First-principles data

a-SiO2 functionalized with OH at 4.1 groups/nm², Si atom (in C2H8NSi; bonded to 2 H and N, and to O of the surface) of the adsorbed product of the step O-SiH2(NEt2)* → O-SiH2(NHEt)* + CH2=CH2 (earlier: SiH2(NEt2)2 binds at O-H and loses NEt2 as HNEt2), adsorbed at a surface density of 0.69 × 10¹⁴ per cm² by r²SCAN+rVV10 (remark: one small patch, and a learned potential made the glass; the surface is metastable, as it has a lower form; the product may have lower forms) -> r(Si-H) 1.48 Å, r(Si-N) 1.75 Å, r(Si_ads–O_surf) 1.63 Å, vertical offset Δz from the highest non-H atom of the pre-adsorption surface 0.4 Å
monoclinic HfO2 (P21/c), Si on Hf's site next to a vacancy of O, on the O site with 3 Hf neighbours at a mean 2.08 Å, net spin 1 μB at charge -1 and 0 μB at charge -2 by HISS (remark: this method missed its lab check) -> (2−/1−) charge transition level above the VBM 6.00 eV, (2−/1−) charge transition level below the CBM 0.58 eV